DFT results

crystal  symmetry  system  experiment  method  remark  result
NbMoCN  R3m  -  -  DFT-LDA  -  volume per atom 10.5 Å3/atom
MgAl2Se4  I-42m  under biaxial strain of -1.5% in the (001) plane  -  r2SCAN+D3(BJ)  -  calculated smallest valence-to-conduction band gap at the same k-point 2.945 eV
MgIn2Cl4  C2/m  -  -  DD-RSH-CAM  -  calculated smallest valence-to-conduction band gap at the same k-point 3.840 eV
TaNb4VC3  P3m1  -  -  DFT (PBEsol)  -  incompressibility 235 GPa
GaAlN2  I-42d  -  -  DFT (PBEsol)  -  total energy with respect to the P-4m2 structure -1.52 meV atom⁻¹
AlPSiS  P3m1  -  -  r2SCAN+D3(BJ)  -  volume per atom 21.1 Å3/atom
ferroelectric LiNbO3  R3c  +1% biaxial strain in the (0001) plane, other dimensions held  -  r2SCAN+rVV10  -  ΔE vs. the undeformed cell 1.786 meV atom⁻¹; mean in-plane stress σ∥ (positive = tensile) 2.666 GPa
CuAu-type InMg  -  -  -  DFT (r2SCAN)  doubtful  mean Fermi velocity ⟨vF⟩ 13.50 10⁵ m/s
CuAg2C3N3Se3  Cm  -  -  DFT (PBEsol)  -  E_form 0.34 eV atom⁻¹
MgZnO2  P3m1  +4.5% uniaxial deformation along [0001]  Mg0.5Zn0.5O (alloy): band gap 4.5 eV (film, metastable solid solution)  vdW-DF-cx  -  calculated band-gap energy 1.73 eV
SrZnNiSi2N  F222  -  -  hybrid DFT (HSE06)  -  volume per atom 15.6 Å3/atom
K3Ta2BiO9  P-3m1  -  -  BLYP  doubtful: it includes the strain energy of another functional's geometry  E_form -2.22 eV atom⁻¹
BaGa2Po4  I422  -  -  PET-MAD-S 1.6 (machine-learned potential)  -  elastic stiffness c44 14.99 GPa; highest Γ-point phonon frequency of the simulation cell 206.8 cm⁻¹; ν_VRH 0.267; longitudinal acoustic velocity (polycrystalline average) 2.417 km s⁻¹; S-wave velocity of the polycrystalline material 1.363 km s⁻¹; elastic-constant Debye temperature TD 134.2 K
KAg3ZrSe4  P-43m  -  -  HISS  without LO-TO splitting  highest-frequency Γ mode without LO–TO splitting 290 cm⁻¹
BeZnSe2  R3m  +1% uniaxial deformation along [0001]  -  DFT (r2SCAN)  -  ΔE vs. the undeformed cell 0.759 meV atom⁻¹; uniaxial tensile stress (negative in compression) 1.298 GPa
Sc2AgGa3  Pmm2  P = 8 GPa  -  DFT (PBEsol)  -  volume per atom 16.3 Å3/atom
ScAl4N5  I-4m2  -1.5% uniaxial strain along [100]  -  DFT (r2SCAN)  -  ΔE vs. the undeformed cell 2.460 meV atom⁻¹; uniaxial tensile stress (negative in compression) -4.566 GPa
SnSiO4  Pmn21  on the lattice of SnGeO4  -  DFT (r2SCAN)  -  average distance from each atom to its closest neighbor 1.890 Å; average nearest-neighbor distance at the 6-coordinate Si site 1.884 Å
K2CdSiS4  I-42m  -  -  PET-OMAD-S (machine-learned potential)  -  elastic stiffness c44 7.94 GPa; ν_VRH 0.293; longitudinal acoustic velocity (polycrystalline average) 3.821 km s⁻¹; S-wave velocity of the polycrystalline material 2.067 km s⁻¹; elastic-constant Debye temperature TD 240.2 K
LiCo2Si  Fm-3m  -  -  MACE-MPA-0 (machine-learned potential)  without LO-TO splitting  highest-frequency Γ mode without LO–TO splitting 467 cm⁻¹
ScAs3Se4Te2  Cm  -  -  MACE-MPA-0+D3(BJ) (machine-learned potential)  without LO-TO splitting  highest-frequency Γ mode without LO–TO splitting 248 cm⁻¹
RbNa2Ce3S6  C2/m  -  -  DFT (PBEsol)  -  highest Γ-point phonon frequency of the simulation cell 253.2 cm⁻¹; maximum spin magnetic moment on a single atom 0.886 Bohr magnetons; energy of mixing ΔE_mix (reference states: RbCeS2 and NaCeS2, both in space group R-3m) 29.11 meV atom⁻¹
CdHgZn3Se5  Imm2  -  -  Stillinger-Weber (force field)  without LO-TO splitting  highest-frequency Γ mode without LO–TO splitting 322 cm⁻¹
AgZnIn2  Amm2  -  -  PET-OMat-S (machine-learned potential)  -  volume per atom 21.9 Å3/atom
HfPdAuGa  F-43m  -  -  vdW-DF2  -  lowest Γ-point phonon frequency excluding acoustic modes (imaginary reported as negative) 76.57 cm⁻¹
MgPtP  P-6m2  with the lattice vectors of MgNiP  -  TM  -  density of electronic states g(E) within roughly 0.2 eV on either side of the Fermi level 0.286 states/eV per atom; mean Fermi velocity ⟨vF⟩ 9.819 10⁵ m/s
indium phosphate  C2221  -  InPO4 (orthorhombic, Cmcm): refractive index 1.618 (middle principal value)  HSE06+BSE  -  lowest direct exciton binding energy 1.048 eV; index of refraction n at a wavelength of 589 nm accounting for electron-hole attraction 1.721
Sc2NiZn  P4/mmm  -  -  MACE-MPA-0 (machine-learned potential)  -  GH 44.55 GPa; isotropic Young's modulus in the Voigt–Reuss–Hill (VRH) scheme 112.9 GPa; elastic stiffness c11 131.4 GPa; elastic stiffness c12 55.30 GPa; elastic stiffness c13 55.40 GPa; elastic stiffness c33 132.8 GPa
ScInAuAl  Pmmm  -  -  TM  -  density of electronic states g(E) within roughly 0.2 eV on either side of the Fermi level 0.425 states/eV per atom
Ti3Cu4Ga2  P-62m  -  -  MACE-MPA-0 (machine-learned potential)  -  lowest Γ-point phonon frequency excluding acoustic modes (imaginary reported as negative) 81.57 cm⁻¹
NbSe2I2  C2/m  -  -  PET-OMAD-S+D3(BJ) (machine-learned potential)  doubtful: it relaxed to a cell whose proportions differ from the given one's by over 8%; without LO-TO splitting  highest-frequency Γ mode without LO–TO splitting 325 cm⁻¹
Sr2Ca2Sb2S  I4/mmm  on the lattice of Sr2Ca2Bi2S  -  hybrid DFT (HSE06)  -  average distance from each atom to its closest neighbor 2.957 Å; average nearest-neighbor distance at the 9-coordinate Sb site 3.596 Å